Simulation summary

When Ca2CuRh3O8 in Cm is calculated with r2SCAN, the nearest neighbours (Cu–O) is 1.89 Å, the nearest neighbours (Rh–O) is 2.00 Å and the nearest neighbours (Ca–O) is 2.20 Å.
We ran r2SCAN on O3-NaVS₂ and found that its states at the Fermi level per eV per atom of its element (V 3d) is 0.42 and its states at the Fermi level per eV per atom of its element (S 3p) is 0.084.
When Ag2 Al1 Au1 in P4/nmm is calculated with r2SCAN, the energy of formation is -0.17 eV per atom.
We ran r2SCAN on Hf4Ru5Al in P4/mmm and found that its states at the Fermi level per eV per atom of its element (Hf 5d) is 0.12, its states at the Fermi level per eV per atom of its element (Ru 4d) is 0.15 and its states at the Fermi level per eV per atom of its element (Al 3p) is 0.16.
When Cr1 O9 Sb2 Sr3 in P3̄m1 is calculated with r²SCAN+U, the plasma frequency is 1.94 eV, the rms Fermi velocity is 5.08 ×10⁵ m/s, the resistivity times mean free path is 68.9 ×10⁻¹⁶ Ω m², the lowest plasma frequency is 1.89 eV, the highest plasma frequency is 1.96 eV and the resistivity times mean free path along best axis is 62.0 ×10⁻¹⁶ Ω m².
We ran r²SCAN + spin-orbit coupling on At1 H1 Na2 in P4/nmm and found that its valence spin splitting is 0.00 meV, its valence spin splitting coefficient α is 0.00 eV Å, its conduction spin splitting is 0.00 meV and its conduction spin splitting coefficient α is 0.00 eV Å.
When Ta2Nb10RuAu3 in Pmmm is calculated with r2SCAN, the nearest neighbours (Nb–Nb) is 2.54 Å, the nearest neighbours (Ta–Ta) is 2.58 Å, the nearest neighbours (Nb–Ru) is 2.86 Å, the nearest neighbours (Nb–Au) is 2.90 Å and the nearest neighbours (Ta–Au) is 2.91 Å.
We ran r2SCAN on Cl2 N2 O4 Pd1 Rb2 in Cmce and found that its energy above hull is 48 meV/atom, its cohesive energy is 3.67 eV/atom and its density is 3.25 g/cm³.